Simulation summary

rutile GeO2 (P42/mnm), W on Ge's site, charge +1, 1 unpaired electron, no free-carrier scattering, 1e20 defects/cm³, averaged over directions
functional: r²SCAN + T-matrix and Boltzmann transport
remark: this method missed its lab check on dopants that give free carriers; the defect's scattering is probably a little low; leaves out scattering by the defect's spin or reorientation
relative reduction in κ<sub>ph</sub> (300 K): 25 %
thermal resistivity increment ΔW (300 K): 6.1 m K/kW

alpha-Ga<sub>2</sub>O<sub>3</sub>, sulfur-on-oxygen substitution (S<sub>O</sub>), defect charge q = 0, n<sub>def</sub> = 1 × 10^20 cm^-3, orientation-averaged
functional: PBEsol (partly with r²SCAN force constants) + T-matrix and Boltzmann transport
remark: the same calculation in r2SCAN missed its lab check
relative reduction in κ<sub>ph</sub> (300 K): 9.9 %
thermal resistivity increment ΔW (300 K): 7.2 m K/kW

B1 MgO, aluminum interstitial defect (Al<sub>i</sub>), charge state +1, free-carrier scattering neglected, defect concentration 1 × 10²⁰ cm⁻³
functional: r²SCAN + T-matrix and Boltzmann transport
remark: this method missed its lab check on dopants that give free carriers; the defect's scattering is probably a little low
relative reduction in κ<sub>ph</sub> (300 K): 44 %
thermal resistivity increment ΔW (300 K): 15 m K/kW

diamond (C), lanthanum at a substitutional site (La<sub>C</sub>), 1 × 10²⁰ cm⁻³ neutral defects, each with 1 unpaired spin
functional: HSE06 (partly with r²SCAN force constants) + T-matrix and Boltzmann transport
remark: the same calculation in r2SCAN missed its lab check; leaves out scattering by the defect's spin or reorientation; rough, as its electronic state depends on the k-points; the force constants are rough
relative reduction in κ<sub>ph</sub> (300 K): 85 %
thermal resistivity increment ΔW (300 K): 2.2 m K/kW

zinc-blende AlAs (F-43m), Ta on Al's site, charge +2, no free-carrier scattering, 1e20 defects/cm³
functional: HSE06 (partly with r²SCAN force constants) + T-matrix and Boltzmann transport
remark: the same calculation in r2SCAN missed its lab check on dopants that give free carriers; the defect's scattering is probably a little low; from a small supercell, whose images affect the defect strongly
relative reduction in κ<sub>ph</sub> (300 K): 75 %
thermal resistivity increment ΔW (300 K): 30 m K/kW

bixbyite In<sub>2</sub>O<sub>3</sub>, lead-on-indium substitution (Pb<sub>In</sub>), In(C2) site, q = +1, without phonon-carrier scattering, n<sub>def</sub> = 1e20 cm⁻³
functional: HSE06 (partly with r²SCAN force constants) + T-matrix and Boltzmann transport
remark: the same calculation in r2SCAN missed its lab check on dopants that give free carriers; the defect's scattering is probably a little low
relative reduction in κ<sub>ph</sub> (300 K): 7.2 %
thermal resistivity increment ΔW (300 K): 6.1 m K/kW

monoclinic HfO<sub>2</sub>, phosphorus interstitial defect (P<sub>i</sub>), +3 charge state, 1 × 10²⁰ defects per cm³, excluding scattering by free carriers, isotropic average
functional: r²SCAN + T-matrix and Boltzmann transport
remark: this method missed its lab check on dopants that give free carriers; the defect's scattering is probably a little low; the host's anharmonic force constants fit less well than usual
relative reduction in κ<sub>ph</sub> (300 K): 25 %
thermal resistivity increment ΔW (300 K): 26 m K/kW

3C-SiC, gold-on-carbon substitution (Au<sub>C</sub>), charge state +2, 1 unpaired electron, free-carrier scattering neglected, defect concentration 1 × 10²⁰ cm⁻³
functional: r²SCAN + T-matrix and Boltzmann transport
remark: this method missed its lab check on dopants that give free carriers; the defect's scattering is probably a little low; leaves out scattering by the defect's spin or reorientation; may not be converged in the phonon mesh; rough, as its electronic state depends on the k-points; its structure depends on the supercell's size
relative reduction in κ<sub>ph</sub> (300 K): 74 %
thermal resistivity increment ΔW (300 K): 5.5 m K/kW

cubic GaAs, tantalum-on-gallium substitution (Ta<sub>Ga</sub>), charge state +2, free-carrier scattering neglected, defect concentration 1 × 10²⁰ cm⁻³
functional: HSE06 (partly with r²SCAN force constants) + T-matrix and Boltzmann transport
remark: the same calculation in r2SCAN missed its lab check on dopants that give free carriers; the defect's scattering is probably a little low; from a small supercell, whose images affect the defect strongly
relative reduction in κ<sub>ph</sub> (300 K): 55 %
thermal resistivity increment ΔW (300 K): 26 m K/kW

wurtzite GaN, chromium-on-gallium substitution (Cr<sub>Ga</sub>), charge state 0, 3 unpaired spins, defect concentration 1e20 cm⁻³, isotropic average
functional: HSE06 (partly with r²SCAN force constants) + T-matrix and Boltzmann transport
remark: the same calculation in r2SCAN missed its lab check; leaves out scattering by the defect's spin or reorientation; from a small supercell, whose images affect the defect strongly; the force constants are rough
relative reduction in κ<sub>ph</sub> (300 K): 44 %
thermal resistivity increment ΔW (300 K): 3.3 m K/kW

wurtzite BeO (P63mc), interstitial As, charge +3, no free-carrier scattering, 1e20 defects/cm³, averaged over directions
functional: HSE06 (partly with r²SCAN force constants) + T-matrix and Boltzmann transport
remark: the same calculation in r2SCAN missed its lab check on dopants that give free carriers; the defect's scattering is probably a little low
relative reduction in κ<sub>ph</sub> (300 K): 75 %
thermal resistivity increment ΔW (300 K): 7.7 m K/kW

sphalerite ZnSe, germanium-on-zinc substitution (Ge<sub>Zn</sub>), electrically neutral, 1x10^20 defects/cc
functional: HSE06 (partly with r²SCAN force constants) + T-matrix and Boltzmann transport
remark: the same calculation in r2SCAN missed its lab check; from a small supercell, whose images affect the defect strongly
relative reduction in κ<sub>ph</sub> (300 K): 43 %
thermal resistivity increment ΔW (300 K): 43 m K/kW